{"compound": "Mg5Y", "space_group": "Cmmm, no. 65", "method": "DFT-HSE06", "remark": "doubtful: it includes the strain energy of another functional's geometry", "formation energy [eV/atom]": -0.06}
{"compound": "YRu", "space_group": "R-3m, no. 166", "method": "DFT-r2SCAN", "formation energy [eV/atom]": 0.06}